Calculated properties

Pca2_1 Hf0.5Zr0.5O2 (011) slab in vacuum (12 cation layers), P ∥ c, alt. Hf/Zr planes, 1×2 cell, 1 O²⁻ per 75 Å² relocated from (−) face to (+) face by one-shot HSE06 on r2SCAN+rVV10 orbitals and geometries (remark: not checked against measurements; the k-mesh can miss a band edge) → electron affinity (from the bulk band edge, polarization's positive face) 1.32 eV, electron affinity (from the bulk band edge, polarization's negative face) 1.33 eV
adsorbed Al(N(CH3)2)I on Al3Ti(110) with Al termination by RPBE//rev-vdW-DF2 (remark: the same calculation in rev-vdW-DF2 missed its lab check) → formation energy (against Al(s), CH4(g), NH3(g), HI(g) and H2(g)) -0.02 eV